First-principles data

When Tl2Pb2NpO6 [C2/m] is calculated with r²SCAN+U, the nearest neighbours (Np–O) is 1.99 Å, the nearest neighbours (Pb–O) is 2.34 Å and the nearest neighbours (Tl–O) is 2.65 Å.
When hexagonal YPt₃Ga₂ [P6/mmm] is calculated with r2SCAN meta-GGA, the interband ε2 (0.5 eV) is 19, the interband ε2 (0.75 eV) is 37, the interband ε2 (1 eV) is 30, the interband ε2 (1.25 eV) is 20, the interband ε2 (1.5 eV) is 16 and the interband ε2 (2 eV) is 12.
When tetragonal Co₂RhSi₂ [P4/mbm] is calculated with r2SCAN meta-GGA, the field gradient Vzz (Si) is 1.98 ×10²¹ V/m² and the field gradient's asymmetry (Si) is 0.50.
When MoRh2Cu [I4/mmm] is calculated with r2SCAN meta-GGA, the unscreened plasma energy of free electrons is 5.32 eV, the least unscreened plasma energy over polarisations is 5.09 eV, the lowest plasmon is 11.12 eV, the sunlight absorbed by an opaque piece is 36 %, the daylight through a 10 nm film is 11 % and the width of hyperbolic range is 0.00 eV.
When the 193Ir Mössbauer spectrum of rhombohedral Y₃Ir₇Ga₂ [R-3m] is calculated with r2SCAN meta-GGA, the mean isomer shift against Ir metal is 0.67 mm/s.
We ran r2SCAN meta-GGA on HfZnIn [P-6m2] and found that its interband ε2 (0.5 eV) is 20, its interband ε2 (0.75 eV) is 24, its interband ε2 (1 eV) is 29, its interband ε2 (1.25 eV) is 28, its interband ε2 (1.5 eV) is 25 and its interband ε2 (2 eV) is 18.
We ran r2SCAN meta-GGA on rhombohedral SnNb₃(PO₄)₆ [R3] and found that its mean Bader basin volume (Sn) is 9.3 Å³, its mean Bader basin volume (Nb) is 9.3 Å³, its mean Bader basin volume (P) is 2.8 Å³ and its mean Bader basin volume (O) is 16.5 Å³.
We ran r²SCAN shifted to the HSE06 gap on orthorhombic PdF₄ [P2₁2₁2₁] and found that its refractive index at long wavelengths is 2.05, its electronic permittivity is 4.19, its refractive index at 589 nm is 2.17, its birefringence at long wavelengths is 0.083, its birefringence at 589 nm is 0.113 and its Abbe number is 8.5.